Simulation summary

| Compound | Space group | Case | Functional | Remark | Result |
|---|---|---|---|---|---|
| Be2HgZnTeSe3 | Cm | +1.6% biaxial strain in the (001) plane | DFT-r2SCAN | - | mean electron effective mass 0.14 electron masses |
| orthorhombic LiSb3O4Br2 | Amm2 | - | DFT-PBEsol | - | lowest optical phonon at the zone centre (negative if imaginary) 67.01 cm⁻¹; mean electronic relative permittivity 6.515; long-wavelength refractive index (mean over directions) 2.553 |
| orthorhombic C7H9N | Fdd2 | - | HSE06+BSE | - | binding energy of the lowest direct exciton 2.684 eV; energy of the lowest bright exciton 3.764 eV; refractive index at 589 nm with excitons 1.776 |
| monoclinic Ni2Pt6Ta | C2/m | - | MACE-MPA-0 (machine-learned potential) | - | volume 15 Å³ per atom |
| rhombohedral TiB3 | R-3m | - | PBEsol+DMFT | - | largest lasting moment of a d shell in the paramagnet 0.067 μB; largest instantaneous moment of a d shell 1.549 μB; mass enhancement of the quasiparticles 1.065 |
| monoclinic AgPt2Ru3 | Cm | +1% biaxial (001) strain at constant perpendicular cell length | MS0 | - | computed band gap 0.0 eV |
| monoclinic XeC2O4F2 | C2/m | (100) in-plane biaxial strain of -3% | r2SCAN+D3(BJ) | - | energy relative to the unstrained cell 2.314 meV/atom; mean in-plane stress, positive in tension -0.435 GPa |
| rhombohedral PbCd3S2Te2 | R3m | keeping the Cd3HgS2Te2 lattice | AM05 | - | computed band gap 0.7 eV |
| cubic BiScPb2O6 | Fm-3m | keeping the Pb2ScNbO6 lattice | DD-RSH-CAM | - | computed smallest direct gap 4.744 eV |
| Al4N2AsSb | Pmm2 | - | DFT-PBEsol | - | lowest optical phonon at the zone centre (negative if imaginary) 58.46 cm⁻¹ |
| hexagonal Sn2Zr | P6_422 | - | DFT-PBEsol | - | formation energy -0.5 eV per atom |
| orthorhombic C4H6N2S2Sn | Pmmn | under 2 GPa | HSE06+D3 | - | longest distance from S to its first shell of neighbours 1.592 Å; change in volume -12.00 % |
| COSe | R3m | - | MACE-MPA-0+D3(BJ) (machine-learned potential) | - | volume 25 Å³ per atom |
| Rb2ZnSnTe4 | I-42m | -1.5% uniaxial strain along [001], other dimensions held | sX-LDA | - | computed smallest direct gap 1.534 eV; hole mass (harmonic mean over directions) 0.684 m_e |
| monoclinic Na2BaGeSSe3 | Cm | (001) in-plane biaxial strain of +1% | DFT-r2SCAN | - | mean electron effective mass 0.50 electron masses |
| trigonal PtLaSbO6 | P312 | - | DFT-HSE06 | - | lattice constant a 5.260 Å; lattice constant c 5.201 Å; density 7.352 g/cm³; mean distance to the nearest neighbour 2.044 Å; shortest distance from Pt to its first shell of neighbours 2.007 Å; longest distance from Pt to its first shell of neighbours 2.007 Å |
| orthorhombic RhTa5 | Cmmm | - | DFT-PBEsol | - | volume 17 Å³ per atom |
| hexagonal Bi2CoZr3Hf3 | P-62m | (0001) in-plane biaxial strain of -0.5% | PBEsol+DMFT | - | largest lasting moment of a d shell in the paramagnet 0.140 μB; largest instantaneous moment of a d shell 1.452 μB; mass enhancement of the quasiparticles 1.056 |
| zeta′-SnAu5 | - | shear strain of +4.5% between the [0001] and [1-100] directions | DFT-r2SCAN | doubtful: two programs disagree under PBEsol | refractive index at 193 nm 1.491 |
| cubic Rh3TaB | Pm-3m | - | DFT-PBEsol | - | lowest optical phonon at the zone centre (negative if imaginary) 58.15 cm⁻¹ |
| monoclinic ZnCuS2O8 | C2/m | +2.25% biaxial (001) strain at constant perpendicular cell length | HISS | - | net magnetic moment 0.1 μB per atom |
| triclinic Pb5SnO8 | P-1 | - | rev-vdW-DF2 | - | formation energy -1.3 eV per atom |
| orthorhombic Ir2ZrSi | Cmcm | -2.25% biaxial (010) strain at constant perpendicular cell length | vdW-DF2 | - | density of states within about 0.2 eV of the Fermi level 0.546 states/eV per atom |
| monoclinic Y6As2SbBi3 | C2/m | under 3 GPa | DFT-PBEsol | - | volume 27 Å³ per atom |
| orthorhombic SnAuYS3 | Cmcm | (001) in-plane biaxial strain of +1.5% | DFT-PBEsol | - | hole mass (harmonic mean over directions) 0.348 m_e; energy relative to the unstrained cell 2.468 meV/atom; mean in-plane stress, positive in tension 1.167 GPa |
| tetragonal manganese(II) telluride | P4/nmm | - | r2SCAN-L | not the ground state | net magnetic moment 1.1 μB per atom |
| monoclinic FeMn5 | Cm | (100) in-plane biaxial strain of +1.6% | DFT-r2SCAN | doubtful | mean distance to the nearest neighbour 2.392 Å; shortest distance from Mn to its first shell of neighbours 2.360 Å; longest distance from Mn to its first shell of neighbours 2.506 Å |
| K4Li2AlGaP4 | I222 | -1.5% biaxial strain in the (001) plane | DFT-r2SCAN | - | mean electron effective mass 0.72 electron masses |
| tetragonal Mo8Cu | I4/mmm | keeping the TiMo8 lattice | DFT-r2SCAN | - | mean distance to the nearest neighbour 2.711 Å; mean distance from the Cu site to its 8 nearest neighbours 2.741 Å |
| Y6CoBiSb | P-6 | +3% biaxial strain in the (10-10) plane | PBEsol+DMFT | - | computed band gap 0.0 eV |
| cubic Fe3CrTe4 | P-43m | - | DFT-PBEsol | - | density of states within about 0.2 eV of the Fermi level 1.261 states/eV per atom; spin polarisation near the Fermi level -55.17 %; largest spin moment on one atom 2.282 μB; magnetocrystalline anisotropy (positive for an easy axis) 0.000 meV/atom; magnetocrystalline anisotropy per volume (positive for an easy axis) 0.000 MJ/m³; orbital moment of the most magnetic element 0.128 μB |
| tetragonal Hg3S2Se | P-4m2 | 22% unlike-species pairs, P-4m2 ordering | DFT-r2SCAN | - | volume 27 Å³ per atom |